Simulation summary

r2SCAN on r2SCAN+rVV10 geometries gives a C atom (in C3H10N, which has no bond to the surface; bonded to 3 H and C) of reacted HNEtMe (turned into C3H10N (with H from the slab, with no bond to the surface)) on amorphous SiO2 surface at a coverage of 4.1 OH per nm² (coverage 0.69 per nm²) (remark: one small patch, and a learned potential made the glass; the surface is metastable, as it has a lower form; other products may be lower) a C Bader charge (ground state) of -0.02 e, a q_Bader(C) with the core hole (hole charge included) of -1.11 e and an increase in the adsorbate's Bader electron population with the core hole (an overestimate of the charge transfer) of 0.06.